Calculated properties

Compound; Symmetry; System; Method; Theoretical energy band gap [eV]
MgTi2O4; Cmcm; -; r²SCAN; 0.0
Al2NP; Pmn21; -; vdW-DF2; 0.6
ilmenite-type ZnSiO3; -; at 5 GPa; HSE06; 6.2
Ga7P2N3Sb2; R3m; -; HSE06; 0.0